First-principles data

Formula & Space group & Functional & Remark & Result \\
\hline
Zr$_{2}$Si & I4/mcm, No. 140 & RPBE + defect scattering theory & not checked against measurements; this defect holds the excess only above a site fraction of about 1e-04 at 400 °C & Δρ$_{0}$ per at.% excess Zr, Zr_Si antisite-compensated, dilute limit 70.3 μΩ cm \\
ZrSi & Cmcm & RPBE + defect scattering theory & not checked against measurements; may not be converged with the cell's size & Δρ$_{0}$ per at.% excess Zr, Si-vacancy-compensated, dilute limit 71.4 μΩ cm \\